Computed values

formula  system  theory  remark  result
hydroxylated m-HfO$_{2}$($\bar{1}$11) (2.3 terminal OH/nm², 2.3 bridging OH/nm²)  HfCl4 adsorbed on a full inhibitor layer of aniline (bound by aniline + OH* → C6H6N* + H2O; 4.6 per nm²), less one molecule per cell,, 1.31 nm² supercell  transition-state theory on optB88-vdW//r2SCAN+rVV10  not checked against measurements; with estimated vibrations  activation energy of non-dissociative desorption at 250 °C (Arrhenius) 0.67 eV; log10 k$_{des}$ (k$_{des}$ in s⁻¹) for desorption of the intact molecule at 150 °C 10.5; log10 k$_{des}$ (k$_{des}$ in s⁻¹) for desorption of the intact molecule at 250 °C 12.0; log10 k$_{des}$ (k$_{des}$ in s⁻¹) for desorption of the intact molecule at 350 °C 13.0
bare Ru(0001)  reaction Ru(acac)3 → C15H20O6Ru* + H* (by C-H scission; Ru(acac)3 = tris(acetylacetonato)ruthenium) at a full inhibitor layer of bis(dimethylamino)dimethylsilane (bound by SiMe2(NMe2)2 → SiC6H17N2* + ½ H2; 1.9 per nm²), less one molecule per cell,, 1.57 nm² cell  rev-vdW-DF2//r2SCAN+rVV10  not checked against measurements  ΔE$_{r}$ for forming the adsorbed products from the non-interacting reactants -1.89 eV
a-TiO$_{2}$ (4.1 OH/nm²) after the reaction O-H* + Mo(NMe2)4 → O-Mo(NMe2)3* + HNMe2  H2 adsorbed, A = 1.46 nm², P = 10 Pa  transition-state theory on HSE06-D3(BJ)//r2SCAN+rVV10  not checked against measurements; one patch of a glass that a learned potential made; the precursor's own reaction is doubtful  log10(equilibrium coverage) of the molecularly adsorbed species at 250 °C, as a fraction of sites and with reactions neglected -7.4
Cu2O(100) with 5.6 bridging OH per nm² (a model of copper's native oxide), carrying the product of CoCp(CO)2 → C7H4CoO2* + H* (by C-H scission)  H2 adsorbed, 1.43 nm² cell  r2SCAN+rVV10  not checked against measurements; the precursor's own reaction is doubtful  molecular adsorption energy (negative if bound) -0.10 eV